Simulation summary

We ran r²SCAN+rVV10 on tetragonal LaCuOSe (102) with a tetragonal Co2B (101) overlayer (remark: this method failed a lab check: work of separation) and found that its work of separation is 1.90 J/m^2.